Simulation summary

Task: estimate the r2SCAN result for Lu2Ni2In [Cmmm, orthorhombic].
Answer: energy of formation -0.6 eV per atom